Simulation summary

HSE06 gives oxygen vacancy (V_O) close to the interface between amorphous La₂O₃ and amorphous SiO₂ (distance to interface 1 = 3.1 Å, in a-La₂O₃, La coordination number 4) (remark: one site in one model; the glass itself may hold the carrier; this method missed its lab check) an ε(+1/0) − E_VBM, a-La₂O₃ of 4.14 eV, a depth of the (+1/0) defect level below the conduction band edge of amorphous La₂O₃ of 0.58 eV, an ε(+1/0) − E_VBM, a-SiO₂ of 6.25 eV and a depth of the (+1/0) defect level below the conduction band edge of amorphous SiO₂ of 1.22 eV.